Calculated properties

crystal & space group & case & method & density of states within about 0.4 eV of the Fermi energy [states/eV per atom] \\
\hline
ZrNbCu2Si4 & P4mm & Ta substituting for Zr, 1 in 4 & HISS & 0.152 \\